We ran r²SCAN+D3(BJ) on an ultrathin sheet of rhombohedral Sb2STe2 (#160) (thickness 1 layer) (remark: doubtful) and found that its E_vac − E_VBM is 5.9 eV.
When O-site N (N_O) (site 2 of 4) in orthorhombic MgCdS2O8 (#38) (6.25% N doping) is calculated with DFT (PBEsol), the M_tot per cell is 1 μ_B and the max. atomic spin moment ms is 0.496 μ_B.
We ran DFT (PBEsol) on Si-site In (In_Si) in tetragonal CoNiSi4 (#123) (biaxial ε∥ = -1% on (001), doping level 1/16) and found that its energy of substitution is 1.9 eV.
We ran r2SCAN meta-GGA on C-site N (N_C) in tetragonal Ti3C2F (#115) (sublattice concentration 1/8) and found that its density of states within about 0.4 eV of the Fermi energy is 0.642 states/eV per atom.
When the (010) surface of ZrTi2N3 (Immm) (4.4 Å film) is calculated with PET-OMat-S (machine-learned potential), the specific surface energy is 1.2 J/m2.
When cubic La3YAl4O12 (#229) is calculated with mBJ (remark: doubtful), the electron effective mass m* is 3.84 m_e.
When an ultrathin sheet of trigonal SnPt3S8 (#164) (2-layer slab) is calculated with DFT-LDA, the calculated electronic band gap is 0.9 eV.
When 3R-niobium(IV) sulfide (#160) is calculated with DFT (PBEsol), the density of states within about 0.2 eV of the Fermi energy is 0.851 states/eV per atom and the average band velocity magnitude at EF is 2.561 10⁵ m/s.
We ran revPBE on a (11-20)-oriented film of ordered Cd0.5Hg0.5S (film thickness ~8 Å) and found that its electron affinity χ is 4.4 eV.
When half-Heusler LiZnAs (F-43m) is calculated with DFT (PBE), the aggregate compressional wave velocity VP is 4.839 km/s, the S-wave velocity of the polycrystalline material is 2.958 km/s and the θD from the mean sound velocity is 373.2 K.
When an ultrathin sheet of monoclinic TiVS4 (#10) (thickness 1 layer) is calculated with PBE+D3(BJ), the WF is 5.6 eV.
We ran PBEsol+D3(BJ) on a (10-10)-oriented film of gallium(III) antimonide (GaSb) (thickness ~11 Å, As replacing the outermost Sb atoms) and found that its electron affinity χ is 4.1 eV.
When Mo-site W (W_Mo) (site 2 of 2) in trigonal TaMoN2 (#156) (sublattice concentration 1/8) is calculated with DFT (PBEsol), the a-axis length is 2.872 Å, the length of lattice vector c is 11.47 Å, the average distance from the impurity site to the 6 nearest atoms is 2.190 Å and the change in average atomic volume is 0.095 %.
We ran DFT (PBEsol) on O-site N (N_O) (next to 2 Al, 1 Ga and 1 Zn) in rhombohedral Zn2GaAl3O8 (#166) (sublattice concentration 1/16) and found that its energy of substitution is 5.3 eV.
When cubic NaZnH3 (#221) is calculated with DFT (PBE), the atomic volume is 10 Å³/atom.
We ran DFT-LDA on the (001) surface plane of C54 titanium digermanide (11.0 Å slab) (remark: doubtful: it includes the strain energy of another functional's geometry) and found that its specific surface energy is 1.9 J/m2.
When the (0001) surface of FeCo2 (P-3m1) (12.1 Å film) is calculated with SevenNet-0 (machine-learned potential), the specific surface energy is 1.3 J/m2.
When Te-site Cl (Cl_Te) (site 5 of 6) in a sheet of InSb3Te6 (sublattice concentration 1/12) is calculated with DFT-LDA (remark: doubtful), the WF is 4.8 eV.
We ran PBEsol+D3(BJ)-ATM on zinc-blende gallium mononitride (#216) and found that its max. Γ phonon freq. (computed cell) is 681.5 cm-1.
When Sn substituting for As (site 5 of 5) in Ga3Al3PAs5 (P3m1) (6.67% Sn) is calculated with PW91 (remark: doubtful: the moment doesn't fit the electron count, so bands are partly filled on this k-mesh), the calculated gap between the highest occupied and lowest unoccupied levels is 0.000 eV.
We ran DFT-LDA on the (11-20) surface plane of trigonal Al4N3P (#156) (4.9 Å slab) and found that its calculated min. direct gap is 1.605 eV.
We ran DFT-LDA on trigonal Al2Cu (#164) and found that its density of states within about 0.4 eV of the Fermi energy is 0.264 states/eV per atom.
When a (100)-oriented film of NbMnGe4 (~8 Å thick ({001} of the parent tetragonal lattice), outermost Ge replaced by Pb) is calculated with DFT (PBE), the magnetic moment is 0.4 Bohr magnetons per atom.
When a neutral vacancy on the S sublattice (V_S) in orthorhombic MgZn3S2Se2 (#38) (relative to the pure elements, supercell of 32 atoms) is calculated with AM05 (remark: doubtful: it includes the strain energy of another functional's geometry), the E_f is 4.0 eV.
We ran DFT (PBEsol) on a neutral vacancy on the Bi sublattice (V_Bi) (next to 1 Se and 5 Te) in a sheet of Bi2Sb2SeTe5 (relative to the pure elements, supercell of 20 atoms) (remark: doubtful) and found that its E_f is 1.9 eV.
When a neutral vacancy on the I sublattice (V_I) in hexagonal Tl3Cl2I (#187) (relative to the pure elements, supercell of 24 atoms) is calculated with MACE-MPA-0 (machine-learned potential), the E_f is 1.5 eV.
When trigonal HfZrS3Te (#156) is calculated with DFT-LDA, the density of states within about 0.4 eV of the Fermi energy is 0.220 states/eV per atom.
When Mg-site Cu (Cu_Mg) (site 2 of 2) in orthorhombic Mg3FeB8 (#65) (sublattice concentration 1/6) is calculated with DFT (PBE), the a-axis length is 6.722 Å, the lattice parameter b is 10.48 Å, the length of lattice vector c is 3.016 Å, the average distance from the impurity site to the 12 nearest atoms is 2.429 Å and the change in average atomic volume is -0.950 %.
When a neutral Co vacancy in Co2Zn11 (I-43m) (26-atom cell) is calculated with DFT (PBEsol), the density of states within about 0.4 eV of the Fermi energy is 0.336 states/eV per atom.
We ran DFT (PBE) on the (100) surface plane of orthorhombic PdNiGeSi (#31) (3.5 Å slab) and found that its mean nearest-neighbour distance is 2.274 Å, its extent of the slab's atomic coordinates along the surface normal is 2.218 Å and its shortest interatomic distance is 2.196 Å.
When the (11-20) surface plane of rhombohedral iron palladium (FePd) (#166) (9.3 Å slab) is calculated with MEAM (force field), the specific surface energy is 2.0 J/m2.
We ran r2SCAN meta-GGA on a neutral Pb-on-Te antisite (next to 5 Pb and 1 Sn) in SnPbTe2 (P4/nmm) (32-atom cell, from the pure elements) (remark: doubtful: it includes the strain energy of another functional's geometry) and found that its E_f is 2.2 eV.